Calculated properties

According to DFT (PBEsol), LuScSi2O7 (space group C2, No. 5) (+1.5% biaxial strain in the (001) plane) has an energy relative to the unstrained cell of 3.608 meV/atom and a mean in-plane stress, positive in tension of 3.379 GPa. At the PBE+D3 level, B3N2P (space group Imm2, No. 44) (+3% shear strain between [001] and [100]) shows an energy relative to the unstrained cell of 5.957 meV/atom and a shear stress of 8.232 GPa. At the PET-MAD-S 1.6 (machine-learned potential) level, W3Ge2Si4 (space group Fmm2) (-0.8% biaxial strain in the (010) plane) shows an energy relative to the unstrained cell of 3.023 meV/atom and a mean in-plane stress, positive in tension of -4.324 GPa. According to PET-MAD-S 1.6 (machine-learned potential), Pb2HfTiO6 (space group Pmm2, No. 25) (+1% biaxial strain in the (001) plane) has an energy relative to the unstrained cell of 1.922 meV/atom and a mean in-plane stress, positive in tension of 2.294 GPa. According to PET-OMat-S (machine-learned potential), Ni3CuAl4 (space group P4/mmm, No. 123) (+1.5% uniaxial strain along [001]) has an energy relative to the unstrained cell of 0.735 meV/atom and a uniaxial stress, positive in tension of 1.190 GPa. At the DFT (PBE) level, Fe2Co3Cu3 (space group P4mm) (+3.6% biaxial strain in the (001) plane, other dimensions held) (remark: doubtful) shows an energy relative to the unstrained cell of 28.19 meV/atom. According to DFT-LDA, Sb4S3Te3 (space group C2/m) (-2.4% uniaxial strain along [001]) has an energy relative to the unstrained cell of 2.888 meV/atom and a uniaxial stress, positive in tension of -1.358 GPa. At the DFT (PBEsol) level, ordered Ta0.5Nb0.5P (space group Imm2, No. 44) (+3% uniaxial strain along [010]) shows an energy relative to the unstrained cell of 10.41 meV/atom and a uniaxial stress, positive in tension of 7.108 GPa. At the PET-OMat-S (machine-learned potential) level, Ti3C2F (space group P-4m2, No. 115) (+1.12% shear strain between [100] and [001]) shows an energy relative to the unstrained cell of 0.088 meV/atom and a shear stress of 0.290 GPa. At the r²SCAN+SOC level, BaCaTi2O6 (space group P4/mmm, No. 123) (-1% uniaxial strain along [001]) shows an energy relative to the unstrained cell of 1.114 meV/atom and a uniaxial stress, positive in tension of -2.992 GPa. According to DFT (PBE), ordered Mg0.5Zn0.5O (space group P3m1, No. 156) (+1.6% biaxial strain in the (0001) plane) has an energy relative to the unstrained cell of 3.739 meV/atom and a mean in-plane stress, positive in tension of 3.017 GPa. According to GFN1-xTB (tight binding), Ga3Al2P4As (space group Cm, No. 8) (+3% uniaxial strain along [001]) has an energy relative to the unstrained cell of 6.992 meV/atom and a uniaxial stress, positive in tension of 3.342 GPa.